DFT results

At the HSE06 on r²SCAN+rVV10 geometries level, a free-standing (112) slab of tetragonal (P42/nmc) Hf0.5Zr0.5O2 with 8 cation layers (hkl for a 3.6 × 3.6 × 5.2 Å cell, Hf/Zr planes alternating, 3 × (O → NH) per face per 37 Å²) (remark: not checked against measurements; sensitive to the arrangement of H; the k-mesh can miss a band edge) shows an E_vac − E_VBM averaged over both surfaces of 5.19 eV, a mean electron affinity of the two faces of 0.90 eV and a calculated bandgap energy (counting any surface states) of 4.29 eV.
According to r²SCAN+rVV10, an antipolar o-HfO2 (100) film (Pbca, freestanding, 6 cation layers thick) (indexed using lattice constants 10.0 × 5.2 × 5.0 Å, uncoated, variable-cell relaxation in plane, as-cut area basis) (remark: the same calculation in HSE06 missed its lab check; the k-mesh can miss a band edge) has a depth of the bulk valence band maximum below the average of the two surface vacuum levels of 8.07 eV.
At the one-shot HSE06 on r²SCAN+rVV10 orbitals and geometries level, a free-standing (101) slab of tetragonal (P42/nmc) ZrO2 with 10 cation layers (indices in the a, b, c = 3.6, 3.6, 5.2 Å setting, adsorbate-free) (remark: not checked against measurements; the k-mesh can miss a band edge) shows an E_vac − E_VBM averaged over both surfaces of 7.89 eV, a mean electron affinity of the two faces of 2.46 eV and a calculated bandgap energy (counting any surface states) of 5.44 eV.